At the r²SCAN level, KAg(CN)2 (P-31c) shows a bulk modulus of 14 GPa.

At the r²SCAN level, Ni2Cu2Te5Se (Pmmn) shows a bulk modulus of 61 GPa.

According to r²SCAN, NiHf3Sb7 (Pnma) has a bulk modulus of 97 GPa.

At the r2SCAN+U+rVV10 level, YCu3O6 (C2/m) shows a bulk modulus of 129 GPa.